DFT results

With r²SCAN+rVV10, we obtain for the reaction Si-O + HBr → Si-Br + H-O of one molecule with one Si-O bond in amorphous Si2N2O (at one 1.64 Å bond picked as typical, with the attacked Si bonded to 1 O and 3 N, and the leaving O to 2 Si at an angle of 126° to the bond, with the molecule beside it, before it reacts) (remark: a learned potential made the glass) an atoms-in-molecules (AIM) charge on the Si undergoing attack of 3.12 e, a QTAIM charge of the leaving O atom of -1.64 e, a partial charge (Bader) on the molecule's Br of -0.14 e and a Bader charge on the transferred H atom of 0.19 e.
Calculations on gaseous CH3C(CH2)(CH3)NHNH2 with ωB97M-V//ωB97X-D3(BJ) (remark: not checked against measurements) yield an EA_ad of 0.61 eV.
With LAK on r²SCAN geometries, we obtain for an O atom (bonded to 4 In; 2.57 Å from the defect) at interstitial H (charge -1; as H on metal; nearest metals Ga at 1.7 Å, In at 1.9 Å, In at 3.0 Å, Ga at 3.0 Å and In at 3.2 Å) in amorphous In-Ga-Zn-O (In:Ga:Zn = 2:1:2) (remark: such values missed their lab check; a learned potential made the glass; usually not the lowest form at this charge) a ¹⁷O QCC (C_Q) of -1.80 MHz.
Calculations on an isolated Li⁰–Br⁰ atom pair (spin-polarized (unrestricted), lowest state found) with scalar-relativistic r²SCAN yield a ⟨S²⟩(R = 0.8 Å) of 0.00, a ⟨S²⟩(R = 0.9 Å) of 0.00, a ⟨S²⟩(R = 1 Å) of 0.00, a ⟨S²⟩(R = 1.1 Å) of 0.00, a ⟨S²⟩(R = 1.2 Å) of 0.00 and a ⟨S²⟩(R = 1.3 Å) of 0.00.